* In2AlSb3 (space group P3m1, no. 156), uniaxial ε_[11-20] = +2%, ε⊥ = 0: DFT-LDA (remark: doubtful: the gap is so narrow that the bands may be crossed or inverted) calculated direct band gap 0.096 eV